Simulation summary

Fe substituting for Mo (next to 6 Te) in Mo4SSe3Te4 (P3m1) (1 in 16) was studied in r²SCAN+rVV10, where its cell parameter a equals 3.400 angstrom, its length of lattice vector c equals 27.05 angstrom, its average distance from the impurity site to the 6 nearest atoms equals 2.650 angstrom and its relative change in mean atomic volume equals -0.201 %. Within LDA, PtCu4 (R-3m) is found to have an E_form of -0.03 eV per atom. As measured, undoped GeS (orthorhombic, Pnma) has a band gap of 1.65 eV (direct). A neutral S monovacancy in GeS (germanium monosulfide) (R3m, no. 160) (32-atom cell) was studied in PBEsol, where its calculated largest energy gap near the Fermi level equals 0.256 eV and its calculated energy gap between occupied and unoccupied states equals 0.256 eV. Within AM05, ordered Sn₀.₂₅Ge₀.₇₅ (P3m1, no. 156) is found to have a density of electronic states g(E) within roughly 0.4 eV on either side of the Fermi level of 0.124 states/eV per atom.